First-principles data

Formula  Space group  Functional  Volume [Å³ per atom]
SbNbCl8  Cmmm  optB88-vdW  27.1